Calculated properties

At the N12-SX level, HfSn3S5Se3 (space group Pm) shows a calculated maximum gap around the Fermi energy of 1.196 eV and a calculated E_gap (HOMO-LUMO) of 1.196 eV. According to HSE06, a neutral Ti-on-Mg antisite (site 2 of 2) in Mg7TiH16 (space group Fm-3m) (24-atom cell) has a near-Fermi-level density of states (DOS, window half-width ≈ 0.4 eV) of 0.069 states/eV per atom, a net spin magnetisation per cell of 2.307 Bohr magnetons and a max. atomic spin moment ms of 0.669 Bohr magnetons. According to HSEsol, a (110) film of Ti2NbSb (about 10 Å thick (on the ordered crystal's own axes)) has a near-Fermi-level density of states (DOS, window half-width ≈ 0.2 eV) of 0.584 states/eV per atom. According to HSE06, Li(Mg) in Sr4Mg3 (space group Cmmm) (site fraction 1/12) has a near-Fermi-level density of states (DOS, window half-width ≈ 0.4 eV) of 0.893 states/eV per atom. At the HSE06 level, Pb substituting for Hf (14-fold site) in Hf3AlN (space group Cmcm) (1 in 18) shows a near-Fermi-level density of states (DOS, window half-width ≈ 0.4 eV) of 0.417 states/eV per atom. At the HSE06 level, Sn(In) in Cu4In (space group C2/c) (site fraction 1/6) (remark: doubtful: it includes the strain energy of another functional's geometry) shows an energy of substitution of 0.02 eV. According to r²SCAN+rVV10, neutral V(Ba) in BaIrNiAs2 (space group I-4m2) (25-site supercell) has a near-Fermi-level density of states (DOS, window half-width ≈ 0.4 eV) of 0.737 states/eV per atom. At the r²SCAN+SOC level, a (110)-oriented surface of half-Heusler ZrRuSb (film thickness 19.9 Å) shows a near-Fermi-level density of states (DOS, window half-width ≈ 0.2 eV) of 1.102 states/eV per atom. According to PET-OMat-S (machine-learned potential), FeCo6Ni5 (space group Immm) has a K0 of 181 GPa. According to LDA, Pt(Li) in Li2Ba2ZrS5 (space group C2/m) (site fraction 1/6) (remark: doubtful: it includes the strain energy of another functional's geometry) has an energy of substitution of 2.82 eV. At the r²SCAN50 level, neutral V(S) (site 2 of 3) in Cd6S5Se (space group C2) (36-site supercell) shows a calculated maximum gap around the Fermi energy of 4.806 eV and a calculated E_gap (HOMO-LUMO) of 4.806 eV. According to HSE06+D3, AsSeCl (space group C2/m) has a calculated band gap of 1.63 eV.